Within r2SCAN+SOC, valence-band holes in In3AsTe3 (Cm, no. 8) (remark: The undoped crystal's own electrons and holes change the coefficient by 10 μV/K or more up to 10¹⁸ per cm³ at 300 K, up to 10¹⁹ at 600 K and up to 10²⁰ at 900 K, and the second set's often at heavier doping and lower temperature too. Those values, of which some even have their sign reversed, hang on the gap, and on giving electrons and holes the same relaxation time. r2SCAN usually makes a gap too narrow. HSE06 gives these bands a gap of 0.37 eV) is found to have a Seebeck coefficient at 300 K (doping 1e+18 per cm³) of 128 μV/K, a Seebeck coefficient at 300 K (doping 1e+19 per cm³) of 260 μV/K, a Seebeck coefficient at 300 K (doping 1e+20 per cm³) of 124 μV/K and a Seebeck coefficient at 300 K (doping 1e+21 per cm³) of 24 μV/K. Valence-band holes in NASICON-type MgTi4(PO4)6 was studied in r2SCAN+SOC, where its Seebeck coefficient at 300 K (doping 1e+18 per cm³) equals 621 μV/K, its Seebeck coefficient at 300 K (doping 1e+19 per cm³) equals 423 μV/K, its Seebeck coefficient at 300 K (doping 1e+20 per cm³) equals 228 μV/K and its Seebeck coefficient at 300 K (doping 1e+21 per cm³) equals 52 μV/K. Within HSE06+SOC, holes in Cu2MgGeTe4 (I-42m) is found to have a Seebeck coefficient at 300 K (doping 1e+18 per cm³) of 440 μV/K, a Seebeck coefficient at 300 K (doping 1e+19 per cm³) of 249 μV/K, a Seebeck coefficient at 300 K (doping 1e+20 per cm³) of 91 μV/K and a Seebeck coefficient at 300 K (doping 1e+21 per cm³) of 29 μV/K. Conduction electrons in double perovskite LiLa2NbO6 was studied in HSE06+SOC, where its Seebeck coefficient at 300 K (doping 1e+18 per cm³) equals -653 μV/K, its Seebeck coefficient at 300 K (doping 1e+19 per cm³) equals -455 μV/K, its Seebeck coefficient at 300 K (doping 1e+20 per cm³) equals -263 μV/K and its Seebeck coefficient at 300 K (doping 1e+21 per cm³) equals -102 μV/K. Valence-band holes in Ga4SbAs3 (P-43m, no. 215) was studied in r2SCAN+SOC (remark: The undoped crystal's own electrons and holes change the coefficient by 10 μV/K or more up to 10¹⁸ per cm³ at 600 K and up to 10¹⁹ at 900 K, and the second set's often at heavier doping and lower temperature too. Those values, of which some even have their sign reversed, hang on the gap, and on giving electrons and holes the same relaxation time. r2SCAN usually makes a gap too narrow. HSE06 gives these bands a gap of 0.69 eV), where its Seebeck coefficient at 300 K (doping 1e+18 per cm³) equals 415 μV/K, its Seebeck coefficient at 300 K (doping 1e+19 per cm³) equals 225 μV/K, its Seebeck coefficient at 300 K (doping 1e+20 per cm³) equals 85 μV/K and its Seebeck coefficient at 300 K (doping 1e+21 per cm³) equals 32 μV/K. Within HSE06+SOC, valence-band holes in C2H3CuN4S (P21/c, no. 14) (remark: The holes are so heavy that they may hop rather than move in bands, which the calculation assumes) is found to have a Seebeck coefficient at 300 K (doping 1e+18 per cm³) of 752 μV/K, a Seebeck coefficient at 300 K (doping 1e+19 per cm³) of 554 μV/K, a Seebeck coefficient at 300 K (doping 1e+20 per cm³) of 355 μV/K and a Seebeck coefficient at 300 K (doping 1e+21 per cm³) of 157 μV/K. Conduction electrons in In2Te2Se (I41md, no. 109) was studied in HSE06+SOC, where its Seebeck coefficient at 300 K (doping 1e+18 per cm³) equals -370 μV/K, its Seebeck coefficient at 300 K (doping 1e+19 per cm³) equals -216 μV/K, its Seebeck coefficient at 300 K (doping 1e+20 per cm³) equals -131 μV/K and its Seebeck coefficient at 300 K (doping 1e+21 per cm³) equals -41 μV/K. Within HSE06+SOC, conduction electrons in Li2TaO3 (C2/m, no. 12) is found to have a Seebeck coefficient at 300 K (doping 1e+18 per cm³) of -636 μV/K, a Seebeck coefficient at 300 K (doping 1e+19 per cm³) of -439 μV/K, a Seebeck coefficient at 300 K (doping 1e+20 per cm³) of -246 μV/K and a Seebeck coefficient at 300 K (doping 1e+21 per cm³) of -83 μV/K. Within HSE06, valence-band holes in CsSmS2 (P63/mmc, no. 194) is found to have a Seebeck coefficient at 300 K (doping 1e+18 per cm³) of 630 μV/K, a Seebeck coefficient at 300 K (doping 1e+19 per cm³) of 432 μV/K, a Seebeck coefficient at 300 K (doping 1e+20 per cm³) of 236 μV/K and a Seebeck coefficient at 300 K (doping 1e+21 per cm³) of 73 μV/K. Within HSE06+SOC, valence-band holes in Zr2Ni2InBi (I-42d, no. 122) is found to have a Seebeck coefficient at 300 K (doping 1e+18 per cm³) of 614 μV/K, a Seebeck coefficient at 300 K (doping 1e+19 per cm³) of 416 μV/K, a Seebeck coefficient at 300 K (doping 1e+20 per cm³) of 222 μV/K and a Seebeck coefficient at 300 K (doping 1e+21 per cm³) of 68 μV/K. Within r2SCAN+SOC, conduction electrons in Li7TaO6 (R3, no. 146) (remark: The electrons are so heavy that they may hop rather than move in bands, which the calculation assumes) is found to have a Seebeck coefficient at 300 K (doping 1e+18 per cm³) of -807 μV/K, a Seebeck coefficient at 300 K (doping 1e+19 per cm³) of -608 μV/K, a Seebeck coefficient at 300 K (doping 1e+20 per cm³) of -410 μV/K and a Seebeck coefficient at 300 K (doping 1e+21 per cm³) of -210 μV/K. Within r2SCAN+SOC, conduction electrons in Zr2TiPd4Sb4 (I-42m, no. 121) (remark: The undoped crystal's own electrons and holes change the coefficient by 10 μV/K or more up to 10¹⁸ per cm³ at 600 K and up to 10¹⁹ at 900 K, and the second set's often at heavier doping and lower temperature too. Those values hang on the gap, and on giving electrons and holes the same relaxation time. HSE06 gives these bands a gap of 0.79 eV) is found to have a Seebeck coefficient at 300 K (doping 1e+18 per cm³) of -566 μV/K, a Seebeck coefficient at 300 K (doping 1e+19 per cm³) of -372 μV/K, a Seebeck coefficient at 300 K (doping 1e+20 per cm³) of -198 μV/K and a Seebeck coefficient at 300 K (doping 1e+21 per cm³) of -78 μV/K. Conduction electrons in NaCuTiS3 (Pnma, no. 62) was studied in r2SCAN+SOC (remark: The undoped crystal's own electrons and holes change the coefficient by 10 μV/K or more up to 10¹⁸ per cm³ at 300 K, up to 10²⁰ at 600 K and up to 10²⁰ at 900 K, and the second set's often at heavier doping and lower temperature too. Those values, of which some even have their sign reversed, hang on the gap, and on giving electrons and holes the same relaxation time. r2SCAN usually makes a gap too narrow. HSE06 gives these bands a gap of 0.96 eV), where its Seebeck coefficient at 300 K (doping 1e+18 per cm³) equals -375 μV/K, its Seebeck coefficient at 300 K (doping 1e+19 per cm³) equals -431 μV/K, its Seebeck coefficient at 300 K (doping 1e+20 per cm³) equals -238 μV/K and its Seebeck coefficient at 300 K (doping 1e+21 per cm³) equals -52 μV/K. Conduction electrons in Hg4TeS3 (Pmn21, no. 31) was studied in r2SCAN+SOC (remark: The undoped crystal's own electrons and holes change the coefficient by 10 μV/K or more up to 10¹⁸ per cm³ at 300 K, up to 10¹⁹ at 600 K and up to 10¹⁹ at 900 K, and the second set's often at heavier doping and lower temperature too. Those values hang on the gap, and on giving electrons and holes the same relaxation time. r2SCAN usually makes a gap too narrow), where its Seebeck coefficient at 300 K (doping 1e+18 per cm³) equals -82 μV/K and its Seebeck coefficient at 300 K (doping 1e+19 per cm³) equals -46 μV/K. Within r2SCAN+SOC, electrons in Ag2Al2Se3S (C2) is found to have a Seebeck coefficient at 300 K (doping 1e+18 per cm³) of -280 μV/K, a Seebeck coefficient at 300 K (doping 1e+19 per cm³) of -111 μV/K and a Seebeck coefficient at 300 K (doping 1e+20 per cm³) of -29 μV/K. Valence-band holes in AlVO4 (C2221, no. 20) was studied in HSE06+SOC, where its Seebeck coefficient at 300 K (doping 1e+18 per cm³) equals 766 μV/K, its Seebeck coefficient at 300 K (doping 1e+19 per cm³) equals 567 μV/K, its Seebeck coefficient at 300 K (doping 1e+20 per cm³) equals 369 μV/K and its Seebeck coefficient at 300 K (doping 1e+21 per cm³) equals 172 μV/K. Valence-band holes in BaV2O6 (P-31m, no. 162) was studied in HSE06+SOC, where its Seebeck coefficient at 300 K (doping 1e+18 per cm³) equals 498 μV/K, its Seebeck coefficient at 300 K (doping 1e+19 per cm³) equals 302 μV/K, its Seebeck coefficient at 300 K (doping 1e+20 per cm³) equals 129 μV/K and its Seebeck coefficient at 300 K (doping 1e+21 per cm³) equals 66 μV/K. Within r2SCAN+SOC, conduction electrons in SrAl2Si2 (P-3m1, no. 164) (remark: The undoped crystal's own electrons and holes change the coefficient by 10 μV/K or more up to 10²⁰ per cm³ at 300 K, up to 10²⁰ at 600 K and up to 10²⁰ at 900 K, and the second set's often at heavier doping and lower temperature too. Those values hang on the overlap, and on giving electrons and holes the same relaxation time. r2SCAN can close a real gap. HSE06 gives these bands no gap) is found to have a Seebeck coefficient at 300 K (doping 1e+18 per cm³) of -34 μV/K, a Seebeck coefficient at 300 K (doping 1e+19 per cm³) of -35 μV/K, a Seebeck coefficient at 300 K (doping 1e+20 per cm³) of -39 μV/K and a Seebeck coefficient at 300 K (doping 1e+21 per cm³) of -28 μV/K. Electrons in Na8CeSi6O18 (R-3m) was studied in HSE06+SOC (remark: The electrons are so heavy that they may hop rather than move in bands, which the calculation assumes), where its Seebeck coefficient at 300 K (doping 1e+18 per cm³) equals -789 μV/K, its Seebeck coefficient at 300 K (doping 1e+19 per cm³) equals -591 μV/K, its Seebeck coefficient at 300 K (doping 1e+20 per cm³) equals -393 μV/K and its Seebeck coefficient at 300 K (doping 1e+21 per cm³) equals -205 μV/K. Conduction electrons in grossite CaAl4O7 was studied in HSE06+SOC, where its Seebeck coefficient at 300 K (doping 1e+18 per cm³) equals -385 μV/K, its Seebeck coefficient at 300 K (doping 1e+19 per cm³) equals -196 μV/K and its Seebeck coefficient at 300 K (doping 1e+20 per cm³) equals -60 μV/K. Within HSE06+SOC, valence-band holes in ZnAlPSe (R3m, no. 160) is found to have a Seebeck coefficient at 300 K (doping 1e+18 per cm³) of 504 μV/K, a Seebeck coefficient at 300 K (doping 1e+19 per cm³) of 313 μV/K, a Seebeck coefficient at 300 K (doping 1e+20 per cm³) of 151 μV/K and a Seebeck coefficient at 300 K (doping 1e+21 per cm³) of 59 μV/K. Conduction electrons in GeS (P4/nmm, no. 129) was studied in HSE06+SOC, where its Seebeck coefficient at 300 K (doping 1e+18 per cm³) equals -460 μV/K, its Seebeck coefficient at 300 K (doping 1e+19 per cm³) equals -268 μV/K, its Seebeck coefficient at 300 K (doping 1e+20 per cm³) equals -130 μV/K and its Seebeck coefficient at 300 K (doping 1e+21 per cm³) equals -77 μV/K. Conduction electrons in K2TeCl6 (P21/c, no. 14) was studied in HSE06+SOC, where its Seebeck coefficient at 300 K (doping 1e+18 per cm³) equals -552 μV/K, its Seebeck coefficient at 300 K (doping 1e+19 per cm³) equals -357 μV/K, its Seebeck coefficient at 300 K (doping 1e+20 per cm³) equals -188 μV/K and its Seebeck coefficient at 300 K (doping 1e+21 per cm³) equals -64 μV/K. Valence-band holes in ScF3 (P6/mmm, no. 191) was studied in HSE06+SOC, where its Seebeck coefficient at 300 K (doping 1e+18 per cm³) equals 775 μV/K, its Seebeck coefficient at 300 K (doping 1e+19 per cm³) equals 577 μV/K, its Seebeck coefficient at 300 K (doping 1e+20 per cm³) equals 379 μV/K and its Seebeck coefficient at 300 K (doping 1e+21 per cm³) equals 184 μV/K.